Simulation summary

compound & system & theory & shortest interfacial N-Al bond, adsorbate N to substrate Al [angstrom] & largest adsorption-induced change in Si-N bond length [angstrom] & largest adsorption-induced change in C-N bond length [angstrom] & largest adsorption-induced change in Si-C bond length [angstrom] \\
\hline
SiMe2(NMe2)2 adsorbed on bare NiAl(110) & intact molecule, surface coverage 1.08 nm^-2 & r²SCAN+rVV10 & 2.31 & 0.074 & 0.042 & -0.020 \\